Calculated properties

## gamma-GaSe (R3m), sheet, 4 layers
PBE+D3(BJ) results
remark: doubtful
electron affinity: 4.13 eV
experiment: GaSe (phase not stated): electron affinity 3.35 eV

## In₂GaSb₃ (Imm2), (100) surface plane, 6.8 Å thin film
AM05 results
electron affinity: 4.19 eV

## HfSSe, ultrathin sheet
HSE06 results
electron affinity: 4.84 eV

## orthorhombic tridymite (SiO₂) (C222₁), (110) surface plane, 4.4 Å thin film
PBE results
electron affinity: 2.97 eV
experiment: SiO2 (phase not stated): electron affinity 0.9 eV

## ZrSnSe₄ (Imma), (110) surface plane, 5.4 Å thin film
PBE results
electron affinity: 4.92 eV

## GaInO₃ (R3̄), (0001) surface plane, 4.7 Å thin film
PBE+D4 results
electron affinity: 3.90 eV

## Sb₂Se₃ (Pnma), ultrathin sheet, 2-layer stack
PBE0@PBE results
electron affinity: 3.77 eV
experiment: Sb2Se3 (Pnma): electron affinity 4.15 eV

## GeBi₂Te₄ (R3m), ultrathin sheet, 2-layer stack
r2SCAN+rVV10 results
remark: doubtful
electron affinity: 5.41 eV

## InGaAlP₃ (Cm), (010) surface plane, 4.0 Å thin film
HSE06@PBE results
electron affinity: 3.34 eV

## ordered In₀.₅Ga₀.₅S, ultrathin sheet
PBE results
electron affinity: 4.46 eV

## monoclinic HfO2 (P21/c), (001) surface, 10.6 Å film
PBEsol results
electron affinity: 3.01 eV
experiment: HfO2 (phase not stated): electron affinity 2.5 eV

## wurtzite GaAs, (101̄0) surface plane, 13.7 Å thin film
HSE06@PBE results
electron affinity: 3.57 eV
experiment: GaAs (F-43m): electron affinity 4.07 eV (p-type)

## zinc-blende InAs, (110) surface plane, 4.3 Å thin film
PBEsol results
electron affinity: 3.60 eV
experiment: electron affinity 4.9 eV (single crystal, (110) face, photoelectric threshold minus gap)

## ordered AlP₀.₂As₀.₈ (I4̄m2), (100) surface plane, 8.0 Å thin film
PBEsol results
electron affinity: 4.38 eV

## Al2SeS (R3m), sheet, 1 layer
PBE0@PBE results
remark: doubtful
electron affinity: 3.38 eV

## zinc-blende AlAs (F4̄3m), (110) surface plane, 8.1 Å thin film
r2SCAN results
electron affinity: 4.18 eV
experiment: AlAs (F-43m): electron affinity 3.5 eV (300 K)

## YSc₂InN₄ (I4̄m2), (100) surface plane, 4.6 Å thin film
r2SCAN results
electron affinity: 2.36 eV

## Ga₃PAs₂ (Imm2), (100) surface plane, 5.9 Å thin film
HSE06@PBE results
electron affinity: 4.65 eV

## Sc₂InAl₃N₆ (P31m), (101̄0) surface plane, 14.8 Å thin film
PBEsol results
electron affinity: 2.19 eV

## InGaBP₃ (P3m1), (112̄0) surface plane, 7.5 Å thin film
PW91 results
electron affinity: 4.12 eV

## thortveitite-type Sc₂Si₂O₇, (110) surface plane, 5.1 Å thin film
PBEsol results
electron affinity: 3.28 eV

## ordered CdS₀.₈Se₀.₂ (R3m), (112̄0) surface plane, 4.2 Å thin film
r2SCAN results
electron affinity: 3.72 eV

## ordered Ga₀.₅Al₀.₅N (P3m1), (112̄0) surface plane, 6.3 Å thin film
PBEsol+D3(BJ) results
electron affinity: 3.72 eV

## GaAl₂PAs₂ (P3m1), (112̄0) surface plane, 5.9 Å thin film
LDA results
electron affinity: 5.27 eV